{"compound": "hydroxylated α-cristobalite SiO2(101) (single silanols, 4.9 OH/nm²)", "system": "band of the antisymmetric N-C stretch of CH3 bonded to N (3 modes per cell) at the reacting site after the step Mg-O-H* + Hf(NMe2)4 → Mg-O-Hf(NMe2)3* + HNMe2 (earlier: MgCp2 binds at O-H and loses Cp as CpH, then H2O replaces the grafted group's Cp with OH, releasing CpH), slab model with a cell area of 1.6 nm²", "method": "r²SCAN+rVV10", "remark": "the product may have lower forms", "average length of the bonds undergoing the stretching vibration [Å]": 1.455, "interatomic force constant along the bond axis, from the Cartesian Hessian [eV/Å²]": 20.1}
{"compound": "amorphous InGaZnO4 slab bearing 6.9 OH per square nanometer of surface", "system": "band of the O-H stretch of hydrogen-bonded OH bonded to In and Zn (one mode per cell) at the reacting site before the step O-H* + O-SiH2(NHtBu)* → (O)2SiH2* + tBuNH2 (earlier: SiH2(NHtBu)2 binds at O-H and loses NHtBu as tBuNH2), slab model with a cell area of 1.2 nm²", "method": "DFT-PBEsol", "remark": "one small patch, and a learned potential made the glass", "average length of the bonds undergoing the stretching vibration [Å]": 0.987}
{"compound": "amorphous Si3N4 with 4.3 NH2 and 4.3 NH per nm²", "system": "band of the antisymmetric C-H stretch of CH3 bonded to N (the 2nd highest in wavenumber of 3 such; 4 modes per cell) at the reacting site after the step N-H* + Hf(NMe2)4 → N-Hf(NMe2)3* + HNMe2, 1.2 nm² cell", "method": "r²SCAN+rVV10", "remark": "one small patch, and a learned potential made the glass; the product may have lower forms", "average length of the bonds undergoing the stretching vibration [Å]": 1.096, "interatomic force constant along the bond axis, from the Cartesian Hessian [eV/Å²]": 28.9}
{"compound": "GaN(10-10) passivated with one NH2 group on every outermost Ga and one H atom on every outermost N", "system": "band of the symmetric N-H stretch of weakly hydrogen-bonded NH2 bonded to Ga (4 modes per cell) at the reacting site before the step N-H* + HfCl4 → N-HfCl3* + HCl, slab model with a cell area of 1.0 nm²", "method": "r²SCAN+rVV10", "average length of the bonds undergoing the stretching vibration [Å]": 1.020, "interatomic force constant along the bond axis, from the Cartesian Hessian [eV/Å²]": 39.2, "HB length (H...N) [Å]": 2.25}
{"compound": "uncovered (110) face of molybdenum", "system": "band of the symmetric Mo-Cl stretch of Cl bonded to three Mo (mixed with the symmetric W-Cl stretch of Cl bonded to Mo and W; one mode per cell) at the reacting site before the step WCl4* → WCl3* + Cl* (earlier: WCl5 dissociates at its bond to Cl), slab model with a cell area of 1.1 nm²", "method": "r²SCAN+rVV10", "average length of the bonds undergoing the stretching vibration [Å]": 2.493, "interatomic force constant along the bond axis, from the Cartesian Hessian [eV/Å²]": 5.4, "assigned motion's contribution to the vibrational band [%]": 69}
{"compound": "uncovered (0001) face of ruthenium", "system": "band of the antisymmetric C-H stretch of CH3 bonded to three Ru (2 modes per cell) at the reacting site after the step NMe2* → NMe* + CH3* (earlier: NMe2 is adsorbed alone), slab model with a cell area of 1.0 nm²", "method": "r²SCAN+rVV10", "remark": "the product may have lower forms", "average length of the bonds undergoing the stretching vibration [Å]": 1.116, "interatomic force constant along the bond axis, from the Cartesian Hessian [eV/Å²]": 24.9}
{"compound": "amorphous HfO2 slab bearing 6.7 OH per square nanometer of surface", "system": "band of the Hf-Cl stretch of Cl bonded to Hf (mixed with the antisymmetric Hf-O stretch of OH bonded to two Hf; Hf-O stretch of OH bonded to two Hf; 2 modes per cell) at the reacting site before the step O-H* + O-HfCl3* → (O)2HfCl2* + HCl (earlier: HfCl4 binds at O-H and loses Cl as HCl), slab model with a cell area of 1.2 nm²", "method": "r²SCAN+rVV10", "remark": "one small patch, and a learned potential made the glass", "average length of the bonds undergoing the stretching vibration [Å]": 2.351, "interatomic force constant along the bond axis, from the Cartesian Hessian [eV/Å²]": 13.4}
{"compound": "bare Si(001) slab with the (2×1) reconstruction", "system": "band of the Si-H stretch of SiH bonded to Ge and two Si (one mode per cell) at the reacting site after the step SiHCl3(g) → SiCl3* + H* (at the two atoms of one dimer (bare Si and bare Ge)), slab model with a cell area of 2.4 nm²", "method": "rev-vdW-DF2", "remark": "the product may have lower forms", "average length of the bonds undergoing the stretching vibration [Å]": 1.504}
{"compound": "hydroxylated anatase TiO2(001) at a terminal-OH coverage of 4.7 per square nanometre", "system": "band of the O-H stretch of weakly hydrogen-bonded OH bonded to Ti (2 modes per cell), slab model with a cell area of 1.3 nm²", "method": "DFT-PBEsol", "remark": "the real surface's full reconstruction is left out", "average length of the bonds undergoing the stretching vibration [Å]": 0.997}
{"compound": "bare InAs(110)", "system": "band of the antisymmetric C-H stretch of CH3 bonded to N (2 modes per cell) at the reacting site after the step SiMe3(NMe2) → SiMe3* + NMe2*, slab model with a cell area of 1.6 nm²", "method": "DFT-PBEsol", "remark": "the product may have lower forms", "average length of the bonds undergoing the stretching vibration [Å]": 1.107}
{"compound": "bare Co(0001)", "system": "band of the symmetric Co-Cl stretch of Cl bonded to three Co (mixed with the motion of the slab's own bonds; one mode per cell) at the reacting site after the step MoO2Cl2 → MoO2Cl* + Cl*, 0.8 nm² cell", "method": "r²SCAN+rVV10", "remark": "the product may have lower forms", "average length of the bonds undergoing the stretching vibration [Å]": 2.333, "interatomic force constant along the bond axis, from the Cartesian Hessian [eV/Å²]": 3.6, "assigned motion's contribution to the vibrational band [%]": 61}
{"compound": "unpassivated Ge(100) reconstructed into asymmetric dimers with p(2×2) periodicity", "system": "band of the symmetric C-H stretch of CH3 bonded to Si (3 modes per cell) at the reacting site after the step SiMe3(NMe2) → SiMe3* + NMe2*, slab model with a cell area of 1.3 nm²", "method": "rev-vdW-DF2", "remark": "the product may have lower forms", "average length of the bonds undergoing the stretching vibration [Å]": 1.104}
{"compound": "bare W(110)", "system": "band of the antisymmetric N-C stretch of CH3 bonded to N (mixed with the rock of CH3 bonded to N; the lower in wavenumber of 2 such; one mode per cell) at the reacting site after the step SiMe3(NMe2) → SiMe3* + NMe2*, 1.1 nm² cell", "method": "DFT-PBEsol", "remark": "the product may have lower forms", "average length of the bonds undergoing the stretching vibration [Å]": 1.467}
{"compound": "clean h-La2O3(0001) surface", "system": "band of the La-O stretch of O bonded to La and Mo (mixed with the Mo-O stretch of O bonded to three La and Mo; the higher in wavenumber of 2 such; one mode per cell) at the reacting site after the step MoO2Cl2 → MoO2Cl* + Cl*, slab model with a cell area of 1.2 nm²", "method": "rev-vdW-DF2", "remark": "the product may have lower forms", "average length of the bonds undergoing the stretching vibration [Å]": 2.434}
{"compound": "zinc-blende ZnS(110), with one H2S for each top Zn, a third of them split into SH and H", "system": "band of the S-H stretch of hydrogen-bonded SH2 bonded to Zn (the higher in wavenumber of 2 such; one mode per cell) at the reacting site before the step S-H* + HfCl4 → S-HfCl3* + HCl, 1.2 nm² cell", "method": "r²SCAN+rVV10", "average length of the bonds undergoing the stretching vibration [Å]": 1.374, "interatomic force constant along the bond axis, from the Cartesian Hessian [eV/Å²]": 18.7, "HB length (H...S) [Å]": 2.26}
{"compound": "bare α-Al2O3(0001)", "system": "band of the Hf-O stretch of O bonded to Al and Hf (mixed with the antisymmetric Al-O stretch of O bonded to three Al and Hf; Al-O stretch of O bonded to three Al and Hf; one mode per cell) at the reacting site after the step HfCl3* → HfCl2* + Cl* (earlier: HfCl4 dissociates at its bond to Cl), 1.4 nm² cell", "method": "DFT-PBEsol", "remark": "other bonds also changed, which the equation doesn't show; the product may have lower forms", "average length of the bonds undergoing the stretching vibration [Å]": 1.919}
{"compound": "uncovered (111) face of iridium", "system": "band of the antisymmetric C-H stretch of CH3 bonded to N (2 modes per cell) at the reacting site before the step NMe2* + H* → HNMe2 (earlier: HNMe2 dissociates at a bond to H), slab model with a cell area of 1.0 nm²", "method": "r²SCAN+rVV10", "average length of the bonds undergoing the stretching vibration [Å]": 1.096, "interatomic force constant along the bond axis, from the Cartesian Hessian [eV/Å²]": 29.1}
{"compound": "bare MgO(100)", "system": "band of the O-Si stretch of Si bonded to three C and O (one mode per cell) at the reacting site after the step SiMe3(NMe2) → SiMe3* + NMe2*, slab model with a cell area of 1.4 nm²", "method": "HSE06-D3(BJ)", "remark": "the product may have lower forms", "average length of the bonds undergoing the stretching vibration [Å]": 1.689}